Calculated properties

MnNbP2 (P-3m1), (10-10) surface, 5.7 Å film; DFT (PBE); mean nearest-neighbour (NN) spacing: 2.393 Å; film thickness (nucleus to nucleus): 5.042 Å; minimum distance between any two atoms: 2.369 Å